First-principles data

Formula	System	Functional	Remark	Result
N at the Σ13 (510)[001] symmetric tilt grain boundary in bcc Mo	one solute atom per 0.76 nm²	r²SCAN	not checked against measurements	free-surface segregation energy from an interstitial site in bulk Mo (negative if bound) (solute at its most stable site on either fracture surface) -2.98 eV
N solute atom at a CSL interface of Mo(110) and Ru(0001)	one solute atom per 1.05 nm², with Ru strained 3% and 0.9% to fit a 15:16 surface-cell match at 24.7° rotation	r²SCAN	not checked against measurements; an idealized interface, with no sites tried inside the Ru	free-surface segregation energy from an interstitial site in bulk Mo (negative if bound) (solute on the Ru fracture surface) -2.05 eV